DFT results

With r2SCAN+rVV10, we obtain for the reaction O-Ta(NMe2)4* + N2H4 → O-Ta(NMe2)3(NHNH2)* + HNMe2 (co-reactant's ligand exchange; following O-H* + Ta(NMe2)5 → O-Ta(NMe2)4* + HNMe2; the grafted Ta is bonded to one O of the surface) on (101) face of α-cristobalite (SiO2) bearing 4.9 single silanols (≡Si–OH) per square nanometre (simulation cell of area 1.63 nm²) a position of the slab's highest filled level on the vacuum scale prior to the reaction step of -5.08 eV, a lowest unoccupied energy level of the starting slab with respect to vacuum of -1.26 eV, a highest occupied level of the slab relative to the vacuum level after the reaction and removal of any gaseous product of -5.21 eV and an E_LUMO of the reacted slab vs. vacuum (any gas-phase product removed) of -1.34 eV.